First-principles data

* BiO6PtTl in P312, +1.6% (10-10) biaxial strain, out-of-plane dimension fixed: PET-MAD-S 1.6 (machine-learned potential) strain-induced change in total energy 5.745 meV/atom, average in-plane stress (tensile positive) 4.140 GPa
* PdTe2 in P-3m1, +0.75% shear deformation between [0001] and [1-100]: MACE-MPA-0 (machine-learned potential) strain-induced change in total energy 0.079 meV/atom, shear component of the stress tensor 0.129 GPa
* Co3NiSi4Zr4 in Pm, +0.75% shear deformation between [010] and [001]: PET-MAD-S 1.6 (machine-learned potential) strain-induced change in total energy 0.259 meV/atom, shear component of the stress tensor 0.769 GPa
* BaBi4O12Sr in C2/m, (001) biaxial strain, ε = -1.6%: PET-OMat-S (machine-learned potential) strain-induced change in total energy 2.647 meV/atom, average in-plane stress (tensile positive) -1.502 GPa
* La4NiPt3Sn2 in Cm, +2% biaxial strain in the (010) plane: SevenNet-l3i5 (machine-learned potential) (remark: doubtful: it relaxed to a cell whose proportions differ from the given one's by over 8%) strain-induced change in total energy 5.154 meV/atom, average in-plane stress (tensile positive) 1.715 GPa
* Bi3SbSe2Te4 in Pm, (010) biaxial strain, ε = -2%: GFN1-xTB (tight binding) strain-induced change in total energy 8.659 meV/atom, average in-plane stress (tensile positive) -2.609 GPa
* Al3Pt2 in P-3m1, +2% strain along [11-20], no Poisson relaxation: PET-MAD-S 1.6 (machine-learned potential) strain-induced change in total energy 4.444 meV/atom, longitudinal stress in uniaxial tension (+) or compression (−) 4.354 GPa
* C3Ge2Si2Sn in P1, (001) biaxial strain, ε = +2.4%: DFT-PBEsol strain-induced change in total energy 11.82 meV/atom, average in-plane stress (tensile positive) 5.448 GPa
* AgAuCl6 in P312, (0001) biaxial strain, ε = +2.25%: DFT-PBEsol strain-induced change in total energy 2.714 meV/atom, average in-plane stress (tensile positive) 0.932 GPa
* Co2MoNiSi5 in Cm, +0.5% [001] uniaxial strain: GFN1-xTB (tight binding) strain-induced change in total energy 0.122 meV/atom, longitudinal stress in uniaxial tension (+) or compression (−) 0.337 GPa
* C2Cl4N3P in Cmcm, -1.5% biaxial strain in the (010) plane: DFT (LDA) strain-induced change in total energy 0.812 meV/atom, average in-plane stress (tensile positive) -0.519 GPa
* scrutinyite-type O2Sn, -2.4% [001] uniaxial strain: rigid-ion Morse (force field) strain-induced change in total energy 6.227 meV/atom, longitudinal stress in uniaxial tension (+) or compression (−) -6.963 GPa
* L12 Rh3Ti, (110) biaxial strain, ε = +3.6%: MACE-MPA-0 (machine-learned potential) strain-induced change in total energy 46.12 meV/atom, average in-plane stress (tensile positive) 13.31 GPa
* Au5Cr in C2/m, +2% strain along [001], no Poisson relaxation: DFT-PBEsol (remark: doubtful) strain-induced change in total energy 4.148 meV/atom
* chalcopyrite AlCuTe2, (001) biaxial strain, ε = -3%: PET-OMAD-S (machine-learned potential) strain-induced change in total energy 9.750 meV/atom, average in-plane stress (tensile positive) -2.072 GPa
* BMg3N3 in P4/mmm, +0.5% [001] uniaxial strain: PET-OMat-S (machine-learned potential) strain-induced change in total energy 0.169 meV/atom, longitudinal stress in uniaxial tension (+) or compression (−) 1.003 GPa